Calculated properties

At the GGA-PBEsol level, As2CaMg3N6 (P1, triclinic) shows a bulk modulus of 127 GPa.
According to GGA-PBEsol, As3B6PSb2 (P1, triclinic) has a bulk modulus of 131 GPa.
At the GGA-PBEsol level, Ca2SrTe3 (P-3m1, trigonal) shows a bulk modulus of 39 GPa.
According to MACE-MPA-0 (machine-learned potential), BaCa2MgO (P4/mmm) has a bulk modulus of 32 GPa.
According to MACE-MPA-0 (machine-learned potential), HfSi2Ti3 (P-3m1, trigonal) has a bulk modulus of 155 GPa.
At the GGA-PBEsol level, CaCu2Sn2 (C2/m, monoclinic) shows a bulk modulus of 70 GPa.
At the GGA-PBEsol level, CMo2N2Zr (P3m1, trigonal) shows a bulk modulus of 308 GPa.
At the GGA-PBEsol level, BrCsIRb (Imm2, orthorhombic) shows a bulk modulus of 11 GPa.
According to HSE, Cs2Rb2BeAs2 (R-3m) has a bulk modulus of 14 GPa.
According to GGA-PBEsol, ZrRuTe (F-43m) has a bulk modulus of 157 GPa.
According to DFT-LDA, CsK2P (Fm-3m, cubic) has a bulk modulus of 21 GPa.
According to GGA-PBEsol, CuPd6Pt (Fm-3m, cubic) has a bulk modulus of 212 GPa.
At the MEAM (force field) level, MoPd4 (I4/m, tetragonal) shows a bulk modulus of 214 GPa.
At the PET-OMat-S (machine-learned potential) level, AlBi3Ga3P (Amm2, orthorhombic) shows a bulk modulus of 40 GPa.
According to MACE-MPA-0 (machine-learned potential), AlPtRuZn (F-43m, cubic) has a bulk modulus of 204 GPa.
At the GGA-PBEsol level, Ge3Pt2Ti (Pm, monoclinic) shows a bulk modulus of 128 GPa.
According to SevenNet-0 (machine-learned potential), BaO3Y2 (C2/m, monoclinic) has a bulk modulus of 92 GPa.
According to PET-MAD-S 1.6 (machine-learned potential), Ta3Te4 (P63/m) has a bulk modulus of 63 GPa.
At the N12 level, HgMgS2 (R3m, rhombohedral) shows a bulk modulus of 57 GPa.
At the MACE-MPA-0 (machine-learned potential) level, CoGaPtTi (I-4m2, tetragonal) shows a bulk modulus of 184 GPa.
At the MACE-MPA-0 (machine-learned potential) level, Ag3Al2TaTi4 (P4mm, tetragonal) shows a bulk modulus of 132 GPa.
According to MACE-MPA-0 (machine-learned potential), AlAuNb (P63/mmc, hexagonal) has a bulk modulus of 149 GPa.
According to PET-OMAD-S (machine-learned potential), AlInV2O8 (C2/m) has a bulk modulus of 94 GPa.
According to MACE-MPA-0 (machine-learned potential), AuBa2P2Pd (P-6m2, hexagonal) has a bulk modulus of 64 GPa.
At the SevenNet-0 (machine-learned potential) level, Au3Hf2Rh (P4mm, tetragonal) shows a bulk modulus of 167 GPa.
At the HSE level, VPd2Zn (P4/mmm) shows a bulk modulus of 180 GPa.
According to HSE, AuCaMgSi2 (I-4m2, tetragonal) has a bulk modulus of 77 GPa.
According to GGA-PBEsol, Ba3OS4Sn (R3m, rhombohedral) has a bulk modulus of 40 GPa.
According to GGA-PBEsol, AgAuHfZn (F-43m, cubic) has a bulk modulus of 145 GPa.
At the EAM (force field) level, AgAl3Ti2 (R-3m, rhombohedral) (remark: doubtful: it relaxed to a cell whose proportions differ from the given one's by over 8%) shows a bulk modulus of 82 GPa.
According to vdW-DF3-opt2, KNa2VO4 (I-42m) has a bulk modulus of 45 GPa.
At the HSE level, AuMgZn2 (P4/mmm, tetragonal) shows a bulk modulus of 80 GPa.